| Compound | Theory | Remark | Result |
|---|---|---|---|
| glassy AsSbSe (atomic ratio As:Sb:Se = 14:36:50) | r²SCAN+rVV10 | a learned potential made the glass | gravimetric density 5.147 g/cm^3; E-modulus 19.241 GPa; mean number of nearest neighbours 2.617; average distance between bonded atoms 2.624 Å; E_form -0.119 eV atom⁻¹ |
| glassy Si–Ca–O–N (26.4 at.% Si, 16.9 at.% Ca, 31.2 at.% O and 25.6 at.% N) | r²SCAN+rVV10 | a learned potential made the glass; this method failed its lab check; its conductivities tend to be low | diffuson thermal conductivity (Allen-Feldman) at 300 K 0.937 W/m·K; thermal diffusivity κ/(ρc) at 300 K 0.456 mm²/s |
| glassy Sn15.8Si10.4Zn5.4In4.3O64.2 | r²SCAN with HSE06's shift | a learned potential made the glass | refractive index (633 nm) 1.903 |
| glassy Hf19.5Sc16.6O63.9 | r²SCAN+rVV10 | a learned potential made the glass | mean Z*_Hf 4.98 e; mean Z*_O -2.50 e; mean Z*_Sc 3.80 e |